First-principles data

At the r²SCAN level, LaPtZn (P-6m2) shows an absorptive part of the interband relative permittivity at 3 eV of 9.8 and an absorptive part of the interband relative permittivity at 5 eV of 4.4.